2H-aluminium nitride, Zn(Al)-H(i) complex, charge +1, spin 1/2, about Cs symmetry, nucleus: Zn with 1 H at 1.85 Å, 3 N at 1.89 to 2.04 Å and 2 Al at 2.62 to 2.63 Å, part of the defect, 2.04 Å from the atom with the most spin; PBEsol on HSE06 geometries (remark: the isotropic part lacks core polarization); ⁶⁷Zn Fermi contact parameter a -28.3 MHz; ⁶⁷Zn anisotropic hyperfine constant b (A∥ = a + 2b) 6.61 MHz
cubic gallium monophosphide, Zn(Ga)-Zn(Ga) complex, charge -1, spin 1/2, about C2v symmetry, nucleus: Zn with 4 P at 2.35 to 2.39 Å, part of the defect, 2.39 Å from the atom with the most spin, mean of 2 alike; PBEsol on HSE06 geometries (remark: probably depends on the cell's size; the isotropic part lacks core polarization); ⁶⁷Zn Fermi contact parameter a -4.53 MHz; ⁶⁷Zn anisotropic hyperfine constant b (A∥ = a + 2b) 2.52 MHz